First-principles data

TiMoRe2 in Fm-3m was studied in r²SCAN (remark: doubtful: it includes the strain energy of another functional's geometry), where its ΔEf equals -0.35 eV per atom. Within PBE, LaPbAlTiO6 in F-43m, no. 216 is found to have a ΔEf of -2.79 eV per atom. Within PBE, chalcopyrite magnesium silicon arsenide is found to have a ΔEf of -0.31 eV per atom. Within PET-OMat-S (machine-learned potential), TaVW2 in P2/m is found to have a ΔEf of -0.05 eV per atom.